{"compound": "ScSr2SbO6", "system": "(010)-oriented film, ca. 11 Å thick, outermost oxygen exchanged for sulfur", "method": "HSE", "theoretical smallest direct gap [eV]": 2.198}
{"compound": "AlYO3", "system": "(010)-oriented film, thickness t ≈ 11 Å (ordered-cell indices), S substitution at the outermost O sites", "method": "HISS", "theoretical smallest direct gap [eV]": 3.616}
{"compound": "Ag2SrGeS4", "space_group": "Pmn21, #31", "method": "HSE", "theoretical smallest direct gap [eV]": 2.649}
{"compound": "Ag2GeTe3", "space_group": "Imm2", "system": "(100) surface, 8.9 Å film", "method": "HSE12s+SOC", "theoretical smallest direct gap [eV]": 0.947}
{"compound": "CdCN2", "space_group": "R-3m", "system": "(11-20) surface, 15.9 Å film", "method": "GAM", "theoretical smallest direct gap [eV]": 2.177}
{"compound": "IrAsTe", "space_group": "Pmn21, #31", "method": "r²SCAN", "theoretical smallest direct gap [eV]": 1.458}
{"compound": "SnCa2Te3(010) surface", "space_group": "Immm, #71", "system": "film 9.5 angstroms in thickness", "method": "GGA-PBEsol", "theoretical smallest direct gap [eV]": 1.320}
{"compound": "LiYF4", "space_group": "I41/a", "system": "(001) surface, 13.3 Å film", "method": "GGA-PBEsol", "theoretical smallest direct gap [eV]": 7.173, "lab value": "bulk LiYF4 (I41/a): band gap = 10.5 eV"}